r2SCAN gives Cs2CaI3Cl in Immm a mean nearest-neighbour distance of Cl of 2.697 angstrom. HSE06+D3 gives orthorhombic B$_{4}$Se$_{4}$ClF$_{3}$ in Amm2 a mean nearest-neighbour distance of Cl of 1.716 angstrom. r2SCAN predicts that monoclinic K$_{2}$HgBrCl$_{3}$ in Cm has a mean nearest-neighbour distance of Cl of 2.761 angstrom and a mean nearest-neighbour distance of Br of 2.571 angstrom. r2SCAN predicts that monoclinic CsHgBrCl$_{2}$ in P2$_{1}$/m has a mean nearest-neighbour distance of Cl of 2.504 angstrom.